Computed values

r2SCAN meta-GGA run on GaMgPd [P6₃/mmc, No. 194] finished: calculated density = 6.86 g/cm3, energy above the convex hull of competing phases = 29 meV atom⁻¹, cohesive energy per atom = 3.45 eV/atom, Fermi-level density of states = 0.29 per eV per atom
r2SCAN meta-GGA run on AsNbO₆Rb₂ [C222₁, No. 20] finished: calculated density = 4.07 g/cm3, cohesive energy per atom = 5.00 eV/atom